DFT results

SCAN+rVV10 gives a (100) surface slab of Tc$_2$P$_3$ (about 10 Å thick) a density of electronic states g(E) within roughly 0.2 eV on either side of the Fermi level of 0.464 states/eV per atom.
r²SCAN+rVV10 predicts that a Mn atom occupying a Co lattice site (MnCo) in TaCoNiSi$_3$ [R3m] (1 in 4) has a ΔE$_{sub}$ of 0.97 eV.